Computed values

1. hexagonal Nb<sub>3</sub>AuC<sub>2</sub> in P6<sub>3</sub>/mmc: r²SCAN Nb 4d contribution to N(E<sub>F</sub>) in states per eV per Nb atom 0.59, Au 5d contribution to N(E<sub>F</sub>) in states per eV per Au atom 0.21, C 2p contribution to N(E<sub>F</sub>) in states per eV per C atom 0.093
2. TaMn4Ni15 in P4/mmm: r²SCAN volume 11.4 A^3/atom
3. hexagonal ScMn<sub>6</sub>AlGe<sub>5</sub> in P-6m2: r²SCAN (remark: metallic, and in good metals electrons carry most of the heat) Pugh ratio (K/G) 1.22, longitudinal wave velocity 5.63 km/s, transverse elastic wave velocity v<sub>t</sub> 3.52 km/s, average acoustic velocity 3.88 km/s, characteristic Debye temperature Θ 472 K, minimal lattice thermal conductivity (k<sub>min</sub>) 1.2 W/m·K
4. monoclinic Ca<sub>3</sub>Ga<sub>2</sub>N<sub>4</sub> in C2/c: r2SCAN shifted to the HSE06 gap n<sub>∞</sub> 2.31, ion-clamped dielectric constant 5.34, refractive index at 589 nm 2.41, long-wavelength refractive-index anisotropy 0.077, refractive-index anisotropy at 589 nm 0.081, ν<sub>d</sub> 17
5. monoclinic AgGeO(AsO<sub>4</sub>) in C2/c: r²SCAN average Bader charge of Ag 0.74 e, average Bader charge of Ge 2.60 e, average Bader charge of As 2.84 e, average Bader charge of O -1.24 e
6. RaU(PO4)2 in C2/c: HSE max. abs. magnetic moment per U atom (within atomic spheres) 1.73 μ_B
7. rhombohedral Zr<sub>2</sub>TaMo<sub>3</sub> in R-3m: r²SCAN ρλ product along the least favorable axis 15.8 ×10⁻¹⁶ Ω m²
8. monoclinic Mg<sub>5</sub>FeO<sub>6</sub> in C2/m: r2SCAN+U largest magnetic moment from the spin density integrated over an atomic sphere 3.46 μ_B
9. rhombohedral Na<sub>3</sub>CeSc<sub>3</sub>Se<sub>8</sub> in R-3m: r2SCAN+rVV10 shifted to the HSE06 gap n<sub>∞</sub> 2.53, ion-clamped dielectric constant 6.39, refractive index at 589 nm 2.85, long-wavelength refractive-index anisotropy 0.279, refractive-index anisotropy at 589 nm 0.483, absorption threshold for vertical transitions at α = 1 μm⁻¹ 2.36 eV
10. tetragonal Sr<sub>8</sub>AuBi<sub>5</sub> in I-4: r2SCAN+rVV10 16 component of the elastic stiffness tensor in Voigt notation 0.4 GPa
11. Zr2NiPt in Amm2: r²SCAN (remark: metallic, and in good metals electrons carry most of the heat) Pugh ratio (K/G) 3.27, longitudinal wave velocity 4.78 km/s, transverse elastic wave velocity v<sub>t</sub> 2.23 km/s, average acoustic velocity 2.51 km/s, characteristic Debye temperature Θ 285 K, minimal lattice thermal conductivity (k<sub>min</sub>) 0.75 W/m·K
12. triclinic SrSb<sub>6</sub>S<sub>8</sub>I<sub>4</sub> in P-1: r2SCAN+rVV10 occupied I 5p band center relative to the valence band maximum -1.38 eV
13. orthorhombic K<sub>3</sub>Al<sub>2</sub>Bi<sub>3</sub> in Cmcm: r2SCAN+rVV10 volume 35.8 A^3/atom
14. orthorhombic Ba<sub>3</sub>Ag<sub>4</sub>Zn<sub>4</sub> in Immm: r²SCAN avg. Bader vol. (Ba) 29.1 Å³, avg. Bader vol. (Ag) 27.8 Å³, avg. Bader vol. (Zn) 23.2 Å³
15. triclinic CsTl<sub>2</sub>PuI<sub>6</sub> in P1: r2SCAN+rVV10 magnitude of m<sub>s</sub>(Pu) with SOC 4.76 μ_B
16. tetragonal PbPdCl<sub>4</sub> in I-4m2: r2SCAN+rVV10 avg. Bader vol. (Pb) 22.9 Å³, avg. Bader vol. (Pd) 22.0 Å³, avg. Bader vol. (Cl) 28.9 Å³
17. hexagonal Sc<sub>3</sub>IrPd<sub>2</sub>Al<sub>3</sub> in P-62m: r²SCAN interband part of Im ε(ω) at a photon energy of 0.5 eV 107, interband part of Im ε(ω) at a photon energy of 0.75 eV 59, interband part of Im ε(ω) at a photon energy of 1 eV 37, interband part of Im ε(ω) at a photon energy of 1.25 eV 21, interband part of Im ε(ω) at a photon energy of 1.5 eV 15, interband part of Im ε(ω) at a photon energy of 2 eV 18
18. BaCa2Ga2Al3 in P63/mmc: r²SCAN ρλ product along the least favorable axis 41.4 ×10⁻¹⁶ Ω m²
19. rhombohedral MgZr<sub>3</sub>Ni<sub>8</sub> in R3m: r²SCAN plasma energy ħω_p 1.99 eV, root-mean-square Fermi velocity 1.79 ×10⁵ m/s, ρλ 25.9 ×10⁻¹⁶ Ω m², ħω_p,min 1.74 eV, plasma frequency along the direction where it is highest 2.11 eV, product of bulk resistivity and mean free path (ρ<sub>0λ</sub>) along the optimal axis 23.8 ×10⁻¹⁶ Ω m²
20. tetragonal La<sub>2</sub>MgPd<sub>3</sub>Ge<sub>4</sub> in P-4m2: r²SCAN volume 20.1 A^3/atom
21. tetragonal MnTaMoO<sub>6</sub> in P4<sub>2</sub>nm: r2SCAN+U nearest-neighbour Mo–O distance 1.91 Å, nearest-neighbour Ta–O distance 1.95 Å, nearest-neighbour Mn–O distance 2.07 Å
22. tetragonal MgNb<sub>2</sub>Rh<sub>2</sub> in P4/mbm: r²SCAN unscreened free-carrier plasma energy ħω_p 3.62 eV, lowest principal unscreened plasma frequency 3.13 eV, lowest plasmon energy 13.14 eV, solar absorptance α<sub>s</sub> (opaque) 42 %, VLT (10 nm film) 19 %, bandwidth of hyperbolic dispersion 0.00 eV
23. triclinic C<sub>16</sub>H<sub>17</sub>ClO in P-1: r2SCAN+rVV10 electron effective mass m* along a direction tilted 20° from the reciprocal axis b* 2.7 m₀, m<sub>e</sub>* at 20° from a 12 m₀
24. KMnPO4 in P-1: r2SCAN+U Pugh ratio (K/G) 1.90, longitudinal wave velocity 4.33 km/s, transverse elastic wave velocity v<sub>t</sub> 2.41 km/s, average acoustic velocity 2.68 km/s, characteristic Debye temperature Θ 324 K, minimal lattice thermal conductivity (k<sub>min</sub>) 0.84 W/m·K